At the DFT-HSE06 level, hexagonal SrP (#194) (NiAs-type starting geometry) shows a density of states within about 0.2 eV of the Fermi level of 0.781 states/eV per atom.